La2In3Sn2Pb (space group Pmmm, no. 47) by GGA-PBE => V/N 28.0 Å3/atom
GaAlBi2 (space group P-4m2, no. 115) by PET-OMat-S+D3(BJ) (machine-learned potential) => V/N 32.3 Å3/atom
TiPBr (space group P-6m2), -0.75% biaxial strain in the (0001) plane by rVV10 => out-of-plane strain normal to (0001) 0.233 %
Si4GeC3 (space group Cm, no. 8), -1.5% uniaxial deformation along [010] by revPBE => near-Fermi-level density of states (DOS, window half-width ≈ 0.2 eV) 0.146 states/eV per atom
MoNb2N3 (space group P-3m1, no. 164) by PET-OMat-S (machine-learned potential) => V/N 10.7 Å3/atom
SiSe2 (space group C2, no. 5) by r2SCAN meta-GGA => directionally averaged hole effective mass (harmonic mean) 1.183 mₑ
W2NbCN2 (space group Cm, no. 8), Cm-type order, 56% pairs of dissimilar atoms by GGA-PBE => ΔH_f -0.40 eV atom⁻¹
NbMoN2 (space group P63/mmc, no. 194), biaxial ε_∥ = -3%, (0001) plane by GGA-PBE => V/N 10.0 Å3/atom